First-principles data

r2SCAN meta-GGA run on trigonal Ca2Mg12Ga7 [P-3, #147] finished: Ga 4s orbital occupancy per atom = 1.6, gallium 4s band centre (filled states only, Fermi level at zero) = -6.23 eV, Ga 4p orbital occupancy per atom = 3.6, gallium 4p band centre (filled states only, Fermi level at zero) = -2.11 eV
r2SCAN meta-GGA run on tetragonal NiPdAu [P4/nmm, #129] finished: Ni 3d orbital occupancy per atom = 8.7, nickel 3d band centre (filled states only, Fermi level at zero) = -1.98 eV, Pd 4d orbital occupancy per atom = 9.4, palladium 4d band centre (filled states only, Fermi level at zero) = -2.67 eV, Au 5d orbital occupancy per atom = 9.7, gold 5d band centre (filled states only, Fermi level at zero) = -4.23 eV
r2SCAN meta-GGA run on cubic Zn4B6O12S [I-43m, #217] finished: S 3p orbital occupancy per atom = 5.2, band center ε_3p − E_VBM of occupied S states = -1.81 eV
r2SCAN meta-GGA run on monoclinic HfZrTiNi3PdAs4 [Pm, #6] finished: Ni 3d orbital occupancy per atom = 8.9, nickel 3d band centre (filled states only, Fermi level at zero) = -2.29 eV, Pd 4d orbital occupancy per atom = 9.1, palladium 4d band centre (filled states only, Fermi level at zero) = -4.10 eV, As 4s orbital occupancy per atom = 1.6, arsenic 4s band centre (filled states only, Fermi level at zero) = -12.24 eV
r2SCAN meta-GGA run on orthorhombic Sr2AgHfS5 [Cmc21, #36] finished: Ag 4d orbital occupancy per atom = 9.6, silver 4d band centre (filled states only, Fermi level at zero) = -3.90 eV, Hf 5d orbital occupancy per atom = 2.5, S 3p orbital occupancy per atom = 5.0, sulfur 3p band centre (filled states only, Fermi level at zero) = -2.32 eV
r2SCAN meta-GGA run on GdCoAl5 [P4/mmm] finished: Al 3p orbital occupancy per atom = 2.0, aluminum 3p band centre (filled states only, Fermi level at zero) = -3.32 eV
r2SCAN meta-GGA run on tetragonal CaPd2GeSi [P4/nmm, #129] finished: Pd 4d orbital occupancy per atom = 9.3, palladium 4d band centre (filled states only, Fermi level at zero) = -3.90 eV, Ge 4s orbital occupancy per atom = 1.5, germanium 4s band centre (filled states only, Fermi level at zero) = -8.59 eV, Ge 4p orbital occupancy per atom = 2.9, germanium 4p band centre (filled states only, Fermi level at zero) = -3.31 eV
r2SCAN meta-GGA run on rhombohedral LaIrZnAl [R3m, #160] finished: Zn 3d orbital occupancy per atom = 9.9, zinc 3d band centre (filled states only, Fermi level at zero) = -7.48 eV, Al 3p orbital occupancy per atom = 2.4, aluminum 3p band centre (filled states only, Fermi level at zero) = -3.01 eV